Simulation summary

Compound & Space group & Theory & Remark & Energy of formation [eV/atom] \\
\hline
W3MoC4 & Cmm2 & PET-MAD-S 1.6 (machine-learned potential) & - & -0.2 \\
Ca$_2$Cd$_2$AsS$_2$Cl & #44 & r²SCAN+D3(BJ)-ATM & doubtful: it includes the strain energy of another functional's geometry & -1.5 \\